crystal, system, method, remark, ⁶⁷Zn NQCC (C_Q) [MHz], η (EFG)
amorphous InGaZnO4 of low density (4.75 g/cm³), "Zn atom (neighbours O at 1.85, 1.96 and 2.03 Å; H at 1.71 Å; nearest metal Zn at 2.50 Å; 1.71 Å from the defect) at an O vacancy holding two H (charge 0; as two H on metals; the missing O was bonded to 1 In and 3 Zn; nearest metals Zn at 1.9 Å, In at 2.0 Å, Zn at 2.1 Å, Zn at 2.9 Å and Zn at 3.1 Å)", LAK on r2SCAN geometries, such values missed their lab check; a learned potential made the glass, -25.0, 0.13